First-principles data

DFT (r2SCAN) predicts that largely disordered Zr3Au on a-HfO2, with 7 O/nm² at the interface (remark: a learned potential made the glass; this method failed its lab check) has an effective work function of 3.573 eV.
r2SCAN+rVV10 gives AgMg(110) in contact with anti-CdI2-type Nb2C(01−12) a work of separation of 2.59 J/m², a work of adhesion (at most twice the metal's surface energy) of 2.18 J/m², a contact angle of 0 degrees and a spacing of 2.05 Å.
r2SCAN+rVV10 with HSE06 band edges predicts that a Nb3Te(100) [Pm-3n] contact on NdBO3(100) [Pnma] (remark: this method failed a lab check: a barrier's change between two metals on one substrate; 4f levels left out) has an electron barrier of 2.19 eV and a hole barrier of 4.24 eV.
a dielectric-dependent hybrid + spin-orbit coupling gives β-Al0.25Ga1.75O3/β-Al1.25In0.25Ga0.5O3 on β-Al0.25Ga1.75O3(−201) (remark: this method failed a lab check: barrier for holes) a hole barrier from the first layer into the second of 0.083 eV.
r2SCAN+rVV10 with HSE06 band edges gives Ir(111)/ZrS3 monolayer (remark: the sheet didn't stay whole; this method failed a lab check: a barrier's change between two contacts, against spectra) an electron barrier of 0.287 eV and a hole barrier of 1.737 eV.
r2SCAN+rVV10 predicts that Fe(110) [Im-3m] on top of CdS(110) [F-43m] (remark: this method failed a lab check: work of separation) has a work of separation of 2.02 J/m².
r2SCAN+rVV10 predicts that Au(111) on AlPO4(10−12) (berlinite structure) has a spacing of 2.73 Å.
DFT (r2SCAN) predicts that a dilute alloy of Mo in Cu has a slope of the stacking-fault energy of 0.808 mJ/m² per at.%, a stacking-fault energy of the pure metal of 51.074 mJ/m² and a volume added per dissolved atom of 5.629 Å³.
r2SCAN+rVV10 predicts that CuAu(101) on C(0001) (graphite structure) (remark: this method failed its lab check) has a work of separation of 0.48 J/m², a work of adhesion (at most twice the metal's surface energy) of 0.48 J/m² and a contact angle of 131 degrees.
DFT (r2SCAN) gives the interface between TiAl2 and 6H-SiC(0001) an interface energy of 1.65 J/m².
r2SCAN+rVV10 with HSE06 band edges gives PbS(110) [Fm-3m] on a Gd3Ga5O12(110) [Ia-3d] substrate (remark: 4f levels left out) a valence offset (film less substrate) of 3.12 eV.
DFT (r2SCAN) predicts that Sn in place of Al or Ga at the interface of Al0.5Ga0.5As on GaAs(001) (1.56×10¹⁴ per cm²) has a segregation energy (from the interior of GaAs) of -0.06 eV, a segregation energy (from the interior of Al0.5Ga0.5As) of 0.03 eV and a partition energy (inside Al0.5Ga0.5As less inside GaAs) of -0.09 eV.